First-principles data

one Re atom on a free-standing 1H-MoTe2 sheet with an O impurity on one Te site of the upper surface (binding site reached from above, in-plane periodic sheet, 63 atoms per cell excluding the adatom) was studied in r²SCAN+rVV10, where its highest filled level relative to the vacuum (on the atom's side) equals -4.48 eV and its lowest empty level relative to the vacuum (on the atom's side) equals -4.23 eV.